Task: estimate the SG4 result for the (100) surface of Ca2SnO4 [Pbam] (11.5 Å film).
Answer: EA 3.50 eV

Q: What does DFT (PBEsol) give for the (010) surface of TeO2 [Fdd2] (7.9 Å film)?
A: The EA is 3.06 eV.

Q: What does BEEF-vdW give for the (100) surface plane of ordered Cd0.8Zn0.2S0.8Te0.2 [I-4m2] (film thickness 6.2 Å)?
A: The EA is 4.30 eV.

Q: What does DFT (PBEsol) give for the (11-20) surface plane of hexagonal Gd2O3 (film thickness 5.6 Å)?
A: The EA is 1.82 eV.
As measured, Gd2O3 (Ia-3) has an electron affinity of 2.5 eV.